Ba3Zr2SnO9 in P4/mmm by r²SCAN (remark: doubtful: it includes the strain energy of another functional's geometry) => energy of formation -3.28 eV per atom
Rb2OsBr6 in Fm-3m by PBEsol => energy of formation -1.05 eV per atom
Ti4VN5 in R-3m by rVV10 (remark: doubtful: it includes the strain energy of another functional's geometry) => energy of formation -1.61 eV per atom
Li2SbNbO6 in R-3 by LDA => energy of formation -2.50 eV per atom
Li2Pd3TeO8 in R-3m by SevenNet-l3i5 (machine-learned potential) => energy of formation -0.89 eV per atom
SrReO3 in P6_3mc by MACE-MPA-0 (machine-learned potential) (remark: doubtful: it relaxed to a cell whose proportions differ from the given one's by over 8%) => energy of formation -2.06 eV per atom
CsSbNb2O7 in P4/mmm by PBE (remark: doubtful: it includes the strain energy of another functional's geometry) => energy of formation -2.09 eV per atom
MoVSeTe3 in P3m1 by LDA (remark: doubtful: it includes the strain energy of another functional's geometry) => energy of formation -0.37 eV per atom
Nb9Fe2Ni2Si in I4/mcm by PBE => energy of formation -0.21 eV per atom
SnSi3O8 in R3m by PBEsol => energy of formation -2.32 eV per atom
ScIn2Bi2As in P-6m2 by PBE+D3(BJ) => energy of formation -0.11 eV per atom
orthorhombic perovskite barium metatitanate by SevenNet-0 (machine-learned potential) => energy of formation -3.14 eV per atom [measured: BaTiO3 (P4mm): formation enthalpy = -1659.8 kJ/mol (298 K)]
Zn3O2S in Imm2 by PBE => energy of formation -1.16 eV per atom
Mo2Sn2S7Se in P3m1 by PBE (remark: doubtful: it includes the strain energy of another functional's geometry) => energy of formation -0.31 eV per atom
InGa2PSb2 in P3m1 by PET-OMat-S (machine-learned potential) => energy of formation -0.11 eV per atom
VTiSi2 in Pmmm by LDA => energy of formation -0.49 eV per atom
Y2InN3 in C2/m by MACE-MPA-0+D3(BJ) (machine-learned potential) => energy of formation -1.22 eV per atom
Ba2AlSbO6 in P4/mmm by PBEsol => energy of formation -2.50 eV per atom
CoCdB2 in Amm2 by PBE => energy of formation 0.29 eV per atom
SnGe3Te4 in Cmmm by SevenNet-0 (machine-learned potential) => energy of formation -0.15 eV per atom
BaCl2 in P-62m by PBE+D3(BJ) => energy of formation -2.75 eV per atom [measured: BaCl2 (Pnma): formation enthalpy = -2.972 eV/atom (298 K)]
LaCdGe in P-6m2 by PBEsol => energy of formation -0.57 eV per atom
Sn2GePb in R3m by PBE => energy of formation 0.12 eV per atom
lanthanum dialuminide in Cmmm by PBEsol => energy of formation -0.32 eV per atom [measured: LaAl2 (Fd-3m): formation enthalpy = -36 kcal/mol (298 K)]
HfTa2NbC4 in I4/mmm by PBE (remark: doubtful: it includes the strain energy of another functional's geometry) => energy of formation -0.74 eV per atom
AuGaSeTe in P4mm by r²SCAN => energy of formation -0.04 eV per atom
PdPtCo2O4 in C2/m by RPBE (remark: doubtful: it includes the strain energy of another functional's geometry) => energy of formation -0.67 eV per atom
Ta2RuNiSi2 in R-3m by PBEsol => energy of formation -0.13 eV per atom
Ti2TaMoRu4 in P4/mmm by PET-OMat-S (machine-learned potential) => energy of formation -0.35 eV per atom
In2GaAlS6 in R3 by PBE => energy of formation -0.64 eV per atom
sodium bismuth disulfide in P4/mmm by PBE => energy of formation -0.67 eV per atom
Ce3In in Pm-3m by PET-OMat-S (machine-learned potential) => energy of formation -0.21 eV per atom